Crystal, Case, Method, Remark, Result
gallium-doped wurtzite Al₀.₆₇Sc₀.₃₃N (16.7% of cation sites), "fully relaxed, single Al₂₄Sc₁₆Ga₈N₄₈ SQS", r2SCAN, -, a-axis lattice constant 3.273 Å; c lattice parameter 5.067 Å
reaction Rh(acac)3(g) + 24 O3(g) → Rh(s) + 15 CO2(g) + 21/2 H2(g) + 24 O2(g), acac: acetylacetonate, rev-vdW-DF2, "this method missed its lab check, putting depositions too far uphill", ΔE_rxn (electronic) -76.68 eV; reaction free energy at 200 °C with each gas at 1 bar -94.15 eV; reaction free energy at 300 °C with each gas at 1 bar -97.44 eV; reaction free energy at 400 °C with each gas at 1 bar -100.70 eV